First-principles data

HSE06 run on m-HfO2, Ta incorporated on the Hf sublattice adjacent to C incorporated on the O sublattice, charge 0, spin 1/2, on the O site with 4 Hf at a mean 2.20 Å, about C1 symmetry, nucleus: O with 4 Hf at 2.14 to 2.23 Å, 2.75 Å from the atom with the most spin (remark: this charge is never the stable one) finished: principal ¹⁷O hyperfine value (smallest in size) = -2.07 MHz, principal ¹⁷O hyperfine value (middle in size) = -2.26 MHz, principal ¹⁷O hyperfine value (largest in size) = -11.5 MHz, core-polarization part of the isotropic ¹⁷O hyperfine coupling = 2.23 MHz
HSE06 run on alpha-Al2O3, vacancy on the Al sublattice adjacent to Ga incorporated on the Al sublattice, charge 0, spin 3/2, about C1 symmetry, nucleus: O with 4 Al at 1.86 to 2.07 Å, 4.82 Å from the atom with the most spin (remark: a state with opposed spins is lower; the ground state is unsure) finished: principal ¹⁷O hyperfine value (smallest in size) = -3.06 MHz, principal ¹⁷O hyperfine value (middle in size) = -3.14 MHz, principal ¹⁷O hyperfine value (largest in size) = -27.8 MHz, core-polarization part of the isotropic ¹⁷O hyperfine coupling = 6.71 MHz